First-principles data

When defect complex of an oxygen vacancy and an added nitrogen atom near the a-HfO2/a-In2O3 heterointerface (6.5 angstroms inside the In2O3 (amorphous) from interface 1) is calculated with TASK (remark: one site in one model; shallow levels aren't counted; the defect moves or rebonds away from this site; includes a wider rearrangement of the stack; a more oxidized form may be more stable; its depth differs with its charge), the q(EF = E_VBM), a-In2O3 is 5 e and the stable charge state at the CBM of amorphous In2O3 is 4 e.